DFT results

| Formula | Space group | Case | Theory | Result | experiment |
|---|---|---|---|---|---|
| rhombohedral BiAc2I2 | R3m, #160 | - | optB86b-vdW | magnetic moment 0.00 Bohr magnetons per atom | - |
| cubic Zn3CuPo4 | P-43m, #215 | (100) slab | r2SCAN+rVV10 | γ_surf 0.50 J/m2 | - |
| tetragonal Ir2CsSi2 | I4/mmm, #139 | - | r2SCAN | formation energy -0.50 eV per atom | - |
| orthorhombic GaNiLa | Pnma, #62 | - | r2SCAN | magnetic moment 0.00 Bohr magnetons per atom | - |
| monoclinic NaAsSeS | Cc, #9 | - | HSE06 | calculated E_g 1.55 eV | - |
| triclinic Al5Ge2O24As5 | P1, #1 | - | r2SCAN | magnetic moment 0.00 Bohr magnetons per atom | - |
| orthorhombic U2SiAs | Cmcm, #63 | - | r2SCAN | calculated E_g 0.00 eV | - |
| pyrolusite (manganese(IV) oxide) | - | Vac_O^×, at the O-rich extreme | r2SCAN+U | defect formation energy 2.73 eV | - |
| LuIr2B2 | Fddd | - | r2SCAN | mean atomic volume 14.3 Å³ per atom | - |
| ZnTe containing 10^17.8 P atoms/cm³, grown at 900 °C and anion richness 0.35 (0 = anion-poor, 1 = anion-rich) | - | - | HSE (33% exchange) defect energies with mass action | log₁₀ of the valence-band hole concentration in cm⁻³ 17.69; log10 of the compensating charge concentration in cm⁻³ 13.48; solute supersaturation Δμ -0.700 eV | - |
| orthorhombic BeCuTlSe2 | Pmc2_1, #26 | - | r2SCAN+rVV10 | magnetic moment 0.00 Bohr magnetons per atom | - |
| triclinic Li2Cs7Si2O8 | P-1, #2 | (110) slab | PBE | work function 1.35 eV | - |
| Y2HgO4 | P-3m1 | - | r2SCAN | calculated E_g 2.85 eV | - |
| tetragonal W3Ta5ZrLa | P4/nmm, #129 | (001) slab | r2SCAN | γ_surf 0.71 J/m2 | - |
| NiAs-type magnesium polonide | P6_3/mmc, #194 | - | r2SCAN+rVV10 | density 6.80 g/cc; E_compound − E_competing phases 16 meV atom⁻¹; cohesion energy 2.85 eV per atom | density = 6.7 g/cm³ (NiAs type, calculated from lattice parameters) |
| monoclinic BaNaBO3 | C2/m, #12 | - | PBE | magnetic moment 0.00 Bohr magnetons per atom | - |